First-principles data

DFT (r2SCAN) run on MgIrCoAl (#216), (110)-oriented surface, 8.4 Å film (remark: doubtful) finished: work function = 4.3 eV
DFT (LDA) run on Ti2NbPd8 (#12), (100)-oriented surface, 13.2 Å film finished: work function = 4.0 eV
DFT (r2SCAN) run on HfTiCu (#129), (100)-oriented surface, 7.6 Å film finished: work function = 3.5 eV
hybrid DFT (HSE06) run on Ti7Cr6 (#166), (10-11)-oriented surface, 8.2 Å film finished: work function = 3.7 eV
DFT (PBEsol) run on SrScPt2Zn (#119), (100)-oriented surface, 8.3 Å film finished: work function = 3.4 eV
DFT (r2SCAN) run on ScCo2 (P63/mmc), (10-10) surface, 12.4 Å film finished: work function = 3.4 eV
HSE12s run on V5Cr (P63/mmc), (10-10) surface, 4.3 Å film finished: work function = 4.1 eV
vdW-DF3-opt2 run on AsP, neutral V_{As} center in a sheet, 32-atom cell (remark: doubtful: a missing or small moment may come from starting with too little spin, or none) finished: work function = 5.7 eV
DFT (r2SCAN) run on Ca3Sc2HfAs6 (#12), (010)-oriented surface, 17.7 Å film finished: work function = 4.2 eV
HSE03 run on RhPtGe2 (#31), (010)-oriented surface, 16.6 Å film finished: work function = 4.7 eV
DFT (LDA) run on WIrO4 (Cmmm), (010) surface, 10.0 Å film finished: work function = 4.7 eV
hybrid DFT (HSE06) run on TaWGe2Si2 (#123), (110)-oriented surface, 9.3 Å film finished: work function = 4.4 eV
DFT (r2SCAN) run on Ni3AgSn2Sb (#8), (010)-oriented surface, 10.3 Å film finished: work function = 4.6 eV
DFT (PBEsol) run on NbV4Mn5 (#123), (101)-oriented surface, 8.5 Å film finished: work function = 4.0 eV
DFT (PBEsol) run on VMn2Co (#225), (110)-oriented surface, 6.0 Å film (remark: doubtful) finished: work function = 4.9 eV
hybrid DFT (HSE06) run on PtNiAgAl3 (#156), (11-20)-oriented surface, 5.8 Å film finished: work function = 4.3 eV
hybrid DFT (HSE06) run on Sc5SnTe5 (#12), (100)-oriented surface, 12.2 Å film finished: work function = 3.8 eV
DFT (PBEsol) run on AgSn5 (#65), (100)-oriented surface, 10.0 Å film finished: work function = 4.2 eV
HISS run on CoCu3Al (#107), (110)-oriented surface, 7.5 Å film finished: work function = 4.5 eV
HLE17 run on Al2B3As3Sb2 (Imm2), (010) surface, 5.6 Å film (remark: doubtful: the cells may differ in a second way, such as a distortion that only some of them made, so their differences needn't come from the stated change) finished: work function = 5.5 eV
hybrid DFT (HSE06) run on SrMgPdSi2 (#119), (100)-oriented surface, 8.5 Å film finished: work function = 3.4 eV
DFT (LDA) run on ScSbSe3, Ge_{Sb} center in a sheet, 1 in 4 (remark: doubtful) finished: work function = 6.0 eV
DFT (r2SCAN) run on Ti6WO12 (#148), (11-20)-oriented surface, 9.0 Å film finished: work function = 3.8 eV
HSE12s run on MgNi2In4 (#166), (10-11)-oriented surface, 7.4 Å film finished: work function = 4.0 eV